formula; symmetry; theory; calculated least direct gap [eV]
monoclinic KBi; #14; r2SCAN+rVV10; 0.67